Crystal, Symmetry, Method, Result
rhombohedral LaRhIr₂Al₄, R3̄m, r2SCAN, "electrons per atom (filled shells, La 5d) 2.2; band centre from the Fermi level (filled shells, La 5d) -1.76 eV; electrons per atom (filled shells, La 4f) 0.1; band centre from the Fermi level (filled shells, La 4f) -1.43 eV; electrons per atom (filled shells, Rh 4d) 8.5; band centre from the Fermi level (filled shells, Rh 4d) -3.33 eV"
RaAmO3, R-3c, r2SCAN, "electrons per atom (filled shells, Am 6d) 1.5; band centre from the valence band top (filled shells, Am 6d) -3.82 eV; electrons per atom (filled shells, Am 5f) 6.0; band centre from the valence band top (filled shells, Am 5f) -1.25 eV; electrons per atom (filled shells, O 2p) 4.9; band centre from the valence band top (filled shells, O 2p) -2.98 eV"